Computed values

r2SCAN on r2SCAN+rVV10 geometries gives a surface C atom (bonded to 3 H, and to S of the adsorbate; 0.8 Å below the adsorbate-free surface's top heavy atom) beside reacted SO2 (turned into CH3O2S (with CH3 from the slab, on Si)) on α-cristobalite SiO₂(101) surface with 2.4 OSi(CH3)3 and 2.4 OH groups per nm² (surface coverage 0.61 nm⁻²) (remark: one of several forms of this termination; other products may be lower) an atoms-in-molecules (AIM) charge on C in the ground state of -0.23 e and a final-state Bader charge of C, including the core-hole charge of -1.17 e.
r2SCAN on r2SCAN+rVV10 geometries gives a C atom (bonded to 3 H and N; one of 8 alike) of intact adsorbed Ti(NMe2)4 on hydroxylated (1̄11) surface of monoclinic ZrO₂ with 4.5 bridging OH groups per nm² (surface coverage 0.75 nm⁻²) (remark: a bond of the surface opens) an atoms-in-molecules (AIM) charge on C in the ground state of 0.39 e, a final-state Bader charge of C, including the core-hole charge of -0.73 e, an adsorbate Bader electron gain in the core-hole state (overstates charge transfer) of 0.13 and a range (max − min) of C 1s shifts over like atoms in the initial-state approximation of 0.44 eV.
r2SCAN on r2SCAN+rVV10 geometries gives a C atom (in C7H11HfN; bonded to 3 H and N; one of 2 alike) of the adsorbed product of the step O-H* + O-Hf(C5H5)(NMe2)2* → (O)2Hf(C5H5)(NMe2)* + HNMe2 (earlier: HfCp(NMe2)3 binds at O-H and loses NMe2 as HNMe2) on a-HfO₂ (6.7 OH/nm²) (surface coverage 0.84 nm⁻²) (remark: one small patch, and a learned potential made the glass; the product may have lower forms) an atoms-in-molecules (AIM) charge on C in the ground state of 0.30 e, a final-state Bader charge of C, including the core-hole charge of -0.79 e, an adsorbate Bader electron gain in the core-hole state (overstates charge transfer) of 0.13 and a range (max − min) of C 1s shifts over like atoms in the initial-state approximation of 0.16 eV.